Task: estimate the HSE06-D3//r²SCAN+rVV10 result for CH2 adsorbed on clean Si(100)-(2×2), primitive cell, buckled dimers (molecular adsorbate, areal density 0.85 nm⁻²) (remark: the same calculation in r2SCAN+rVV10 missed its lab check).
Answer: adsorption energy E_ads (negative = exothermic) -4.86 eV

Q: What does HSE06-D3//r²SCAN+rVV10 give for SiH4/GaSb(110), clean surface (molecular adsorbate, areal density 0.63 nm⁻²) (remark: the same calculation in r2SCAN+rVV10 missed its lab check)?
A: The adsorption energy E_ads (negative = exothermic) is -0.45 eV.

Q: What does RPBE-D3//r²SCAN+rVV10 give for MoOCl4(ads) on a-SiO2, Si-CH3 site density 4.1 /nm² (molecular adsorbate, areal density 0.69 nm⁻²) (remark: not checked against measurements; one small patch, and a learned potential made the glass)?
A: The adsorption energy E_ads (negative = exothermic) is -0.61 eV.

Task: estimate the rev-vdW-DF2//r²SCAN+rVV10 result for Mo(NMe2)4 adsorbed on bare monoclinic WO3(001) (molecular adsorbate, areal density 0.92 nm⁻²) (remark: not checked against measurements; the gap nearly closes, so it's sensitive to the cell and method).
Answer: adsorption energy E_ads (negative = exothermic) -2.90 eV

Task: estimate the rev-vdW-DF2 result for Mo(CO)6/t-MoSi2(112) (Si-terminated) (remark: this method missed its lab check; some starts fell apart, so it may be short-lived).
Answer: E_ads (negative if bound) -0.54 eV and formation energy referenced to solid Mo and gas-phase CH4, H2O and H2 10.90 eV

Task: estimate the r²SCAN+rVV10 result for XeF2 adsorbed on Si0.5Ge0.5(100) with OH on the Si and H on the Ge of each dimer, on alternate sides of the row (molecular adsorbate, areal density 0.82 nm⁻²) (remark: not checked against measurements; one random arrangement of the alloy; at best metastable, as a reacted form is lower in r2SCAN+rVV10).
Answer: adsorption energy E_ads (negative = exothermic) -0.44 eV

Task: estimate the rev-vdW-DF2 result for Mo(CO)6 on TiN(111) with the next N layer replaced by a full layer of O (molecular adsorbate, areal density 1.08 nm⁻²) (remark: not checked against measurements; an idealized termination).
Answer: adsorption energy E_ads (negative = exothermic) -0.35 eV

Q: What does RPBE//rev-vdW-DF2 give for CH3OH adsorbed on Ni/Si-terminated NiSi(111) (remark: the same calculation in rev-vdW-DF2 missed its lab check)?
A: The E_ads (negative if bound) is -0.24 eV and the ΔEf (vs. CH4(g), H2O(g), H2(g)) is 1.05 eV.

Task: estimate the vdW-DF2 result for N2O on clean Pt(111) (molecular adsorbate, areal density 0.94 nm⁻²) (remark: the same calculation in r2SCAN+rVV10 missed its lab check; at best metastable, as a reacted form is lower in r2SCAN+rVV10).
Answer: adsorption energy E_ads (negative = exothermic) -0.19 eV

Q: What does rev-vdW-DF2 give for CF4 on clean Ir(111) (molecular adsorbate, areal density 0.98 nm⁻²) (remark: the same calculation in r2SCAN+rVV10 missed its lab check)?
A: The adsorption energy E_ads (negative = exothermic) is -0.16 eV.

Task: estimate the rev-vdW-DF2 result for AlBr3 on clean Cu(111) (molecular adsorbate, areal density 1.14 nm⁻²) (remark: the same calculation in r2SCAN+rVV10 missed its lab check; counts from the monomer, though the vapour can be largely dimers).
Answer: adsorption energy E_ads (negative = exothermic) -1.61 eV

Task: estimate the RPBE//rev-vdW-DF2 result for CH3C(CH2)NH2 adspecies on the Al termination of CuAl2(001) (theta phase) (remark: the same calculation in rev-vdW-DF2 missed its lab check).
Answer: E_ads (negative if bound) -0.92 eV and ΔEf (vs. CH4(g), NH3(g), H2(g)) 2.73 eV

Q: What does rev-vdW-DF2 give for TaCl3 on Si-terminated TaSi2(10-12) (remark: this method missed its lab check; the surface itself rearranges)?
A: The E_ads (negative if bound) is -4.31 eV and the formation energy w.r.t. Ta(s) + HCl(g) + H2(g) is -4.21 eV.

Q: What does HSE06-D3//r²SCAN+rVV10 give for SiH3(NMe2) adsorbed on bare hexagonal La2O3(0001) (molecular adsorbate, areal density 0.83 nm⁻²) (remark: not checked against measurements)?
A: The adsorption energy E_ads (negative = exothermic) is -1.59 eV.

Task: estimate the rev-vdW-DF2//r²SCAN+rVV10 result for HCHO adsorbate on a hydroxylated α-Al2O3(0001) surface with a bridging OH coverage of 15.3 per nm² (molecular adsorbate, areal density 0.73 nm⁻²) (remark: not checked against measurements).
Answer: adsorption energy E_ads (negative = exothermic) -0.47 eV

Q: What does HSE06-D3//r²SCAN+rVV10 give for hydroxylated bixbyite Y2O3(111) (3.1 bridging OH per nm²) with adsorbed HfCl4 (molecular adsorbate, areal density 0.52 nm⁻²) (remark: not checked against measurements; at best metastable, as a reacted form is lower in r2SCAN+rVV10; a bond of the surface opens)?
A: The adsorption energy E_ads (negative = exothermic) is -3.94 eV.

Q: What does ωB97M-V//r²SCAN+rVV10 give for BH3 adsorbed on β-Si3N4(0001) with 6.0 NH2 and 6.0 NH per nm² (coverage 0.67 per nm², intact) (remark: not checked against measurements; counts from the monomer, though the vapour can be largely dimers)?
A: The adsorption energy E_ads (negative = exothermic) is -1.69 eV.

Task: estimate the optB88-vdW//rev-vdW-DF2 result for H2 on the Al/Sc-terminated (111) surface of Al3Sc at an initial H coverage of 10.3 atoms nm⁻² (1.16 nm² of surface per periodic cell) (remark: the same calculation in rev-vdW-DF2 missed its lab check on clean surfaces).
Answer: E_ads (negative if bound) -0.16 eV and coverage-induced change in adsorption energy from the clean surface (positive if weaker) 0.11 eV

Q: What does r²SCAN+rVV10 give for acetic acid adsorbed on fluorinated monoclinic HfO2(001), with 7.6 bridging F per nm² (molecular adsorbate, areal density 0.95 nm⁻²) (remark: not checked against measurements; one of several forms of this termination; the surface is metastable, as it has a lower form)?
A: The adsorption energy E_ads (negative = exothermic) is -1.71 eV.

Q: What does r²SCAN+rVV10 give for ZrCp(NMe2)3 adsorbed on bare InP(110) (molecular adsorbate, areal density 0.68 nm⁻²) (remark: this method missed its lab check)?
A: The adsorption energy E_ads (negative = exothermic) is -1.52 eV.

Q: What does rev-vdW-DF2 give for SiH2I2 adsorbed on Si-terminated IrSi(011) (axes b < a < c) (remark: this method missed its lab check; some starts fell apart, so it may be short-lived)?
A: The E_ads (negative if bound) is -0.75 eV and the ΔEf (vs. HI(g), SiH4(g), H2(g)) is -2.08 eV.

Task: estimate the RPBE-D3//r²SCAN+rVV10 result for N2H4 adsorbed on hydroxylated monoclinic ZrO2(-111), with 4.5 bridging OH per nm² (coverage 0.75 per nm², intact) (remark: not checked against measurements).
Answer: adsorption energy E_ads (negative = exothermic) -1.23 eV

Task: estimate the optB88-vdW//rev-vdW-DF2 result for Al(CH3)3 adsorbed on Ru(10-11) (remark: the same calculation in rev-vdW-DF2 missed its lab check; some starts fell apart, so it may be short-lived).
Answer: E_ads (negative if bound) -2.25 eV and formation energy w.r.t. Al(s) + CH4(g) + H2(g) -0.43 eV

Task: estimate the r²SCAN+rVV10 result for SiMe3(NMe2) adsorbed on GaN(0001), with OH on three in four of the top Ga atoms and H2O on the rest (molecular adsorbate, areal density 0.95 nm⁻²) (remark: not checked against measurements; the slab has an unscreened polarization field; the surface is metastable, as it has a lower form; at best metastable, as a reacted form is lower in r2SCAN+rVV10).
Answer: adsorption energy E_ads (negative = exothermic) -0.67 eV

Q: What does vdW-DF2 give for HCl on clean Ni(100) (molecular adsorbate, areal density 1.04 nm⁻²) (remark: the same calculation in r2SCAN+rVV10 missed its lab check; at best metastable, as a reacted form is lower in r2SCAN+rVV10)?
A: The adsorption energy E_ads (negative = exothermic) is -0.19 eV.

Q: What does RPBE-D3//r²SCAN+rVV10 give for OH adsorbed on bare Cu2O(111) (coverage 0.81 per nm², intact) (remark: not checked against measurements; the gap nearly closes, so it's sensitive to the cell and method; distant slab atoms move, so it may depend on the cell's size; the surface is metastable, as it has a lower form)?
A: The adsorption energy E_ads (negative = exothermic) is -2.89 eV.

Task: estimate the RPBE//rev-vdW-DF2 result for HiPr-amd adsorbed on Si-terminated NiSi2(111) (HiPr-amd: N,N'-diisopropylacetamidine) (remark: the same calculation in rev-vdW-DF2 missed its lab check).
Answer: E_ads (negative if bound) 0.07 eV and ΔEf (vs. CH4(g), NH3(g), H2(g)) 8.32 eV

Q: What does RPBE//rev-vdW-DF2 give for Br adatom on Mo(110) precovered with 14.3 Si atoms per nm² (1.12 nm² of surface per periodic cell) (remark: the same calculation in rev-vdW-DF2 missed its lab check on clean surfaces)?
A: The E_ads (negative if bound) is -2.27 eV and the coverage-induced change in adsorption energy from the clean surface (positive if weaker) is 1.18 eV.

Q: What does rev-vdW-DF2//r²SCAN+rVV10 give for In(acac)3 adsorbed on hydroxylated β-Ga2O3(010), with 5.8 terminal OH and 5.8 bridging OH per nm² (molecular adsorbate, areal density 0.49 nm⁻²) (remark: not checked against measurements; partly dissociated, with a bond stretched by over 18%)?
A: The adsorption energy E_ads (negative = exothermic) is -1.22 eV.

Q: What does r²SCAN+rVV10//rev-vdW-DF2 give for CO adsorbed on Al/Ni-terminated NiAl(110) precovered with 8.5 CO per nm² (0.94 nm² of surface per periodic cell) (remark: the same calculation in rev-vdW-DF2 missed its lab check on clean surfaces)?
A: The E_ads (negative if bound) is -0.42 eV and the coverage-induced change in adsorption energy from the clean surface (positive if weaker) is 1.04 eV.

Task: estimate the rev-vdW-DF2 result for WCl5 adsorbed on bare W(110) (coverage 0.88 per nm², intact) (remark: the same calculation in r2SCAN+rVV10 missed its lab check; at best metastable, as a reacted form is lower in r2SCAN+rVV10).
Answer: adsorption energy E_ads (negative = exothermic) -5.37 eV

Task: estimate the RPA+rSE@PBEsol//r²SCAN+rVV10 result for NH3/GaAs(110), clean surface (molecular adsorbate, areal density 0.74 nm⁻²) (remark: this method missed its lab check).
Answer: adsorption energy E_ads (negative = exothermic) -1.28 eV